| Compound | System | Functional | Remark | Intrinsic-atomic-orbital (IAO) charge of O (ground state) [e] |
|---|---|---|---|---|
| m-HfO2(001) on a-SiO2 | O atom (bonded to 1 Si at 1.68 Å and 2 Hf at 2.20 to 2.23 Å; 4.1 Å from the defect's centre; at the interface) at an O vacancy with added 2 H (charge +4; 0.9 Å into the amorphous SiO2 from the interface) in a stack | HSE | one small model of the interface; includes a wider rearrangement of the stack; atoms move off their sites; the passivant doesn't stay bonded at the defect; the defect has rebonded away from its first site | -0.87 |
| a-Al2O3/a-SiO2 stack | O atom (bonded to 1 Si at 1.60 Å and 1 Al at 1.73 Å with an angle of 109°; 4.7 Å from the defect's centre; 0.5 Å into the amorphous Al2O3 from the interface) at an O vacancy (charge 0; 1.7 Å into the amorphous SiO2 from the interface) in a stack | HSE | one small model of the interface | -0.93 |
| a-SiO2 on a-InGaZnO4 (model 2) | O atom (bonded to 2 Si at 1.67 to 1.73 Å and 1 In at 2.26 Å; 5.1 Å from the defect's centre; 1.8 Å into the amorphous SiO2 from the interface) at an O vacancy (charge 0; 0.4 Å into the amorphous SiO2 from the interface) in a stack | HSE | one small model of the interface; includes a wider rearrangement of the stack | -0.88 |
| SiO2 on (001)-oriented Ge | O atom (bonded to 2 Si at 1.60 to 1.61 Å with an angle of 123°; 5.7 Å into the amorphous SiO2 from the interface) in a stack | HSE | one small model of the interface | -0.91 |
| Al2O3 on indium-terminated (001) InAs | O atom (bonded to 1 Al at 1.71 Å and 1 In at 2.01 Å with an angle of 140°; 0.1 Å into the InAs from the interface) in a stack | HSE | one small model of the interface | -0.91 |
| Al2O3 on Si(001) | O atom (bonded to 1 Si at 1.61 Å and 1 Al at 1.69 Å with an angle of 145°; 0.5 Å into the amorphous Al2O3 from the interface) in a stack | HSE | one small model of the interface | -0.93 |
| amorphous Al2O3 on amorphous InGaZn4O7 | O atom (bonded to 1 H at 0.97 Å and 3 Al at 1.91 to 1.98 Å; bonded to the added H; 1.8 Å into the amorphous Al2O3 from the interface) at interstitial H (charge +1; 1.1 Å into the amorphous Al2O3 from the interface) in a stack | HSE | one small model of the interface | -0.73 |
| orthorhombic Hf0.5Zr0.5O2(100) on amorphous SiO2 | O atom (bonded to 1 Si at 1.61 Å and 1 Zr at 2.06 Å with an angle of 122°; 2.5 Å from the defect's centre; 0.5 Å into the amorphous SiO2 from the interface) at an O vacancy (charge -2; 1.8 Å into the orthorhombic Hf0.5Zr0.5O2 from the interface) in a stack | HSE | one small model of the interface; the alloy is an ordered stand-in | -0.88 |